{"formula": "AlB2-type NbB2", "sg": "P6/mmm", "case": "(10-11) surface", "xc": "r2SCAN+rVV10", "surface energy [J/m²]": 2.13}
{"formula": "beta-SrCN2", "xc": "r2SCAN meta-GGA", "net magnetic moment [μB per atom]": 0.00}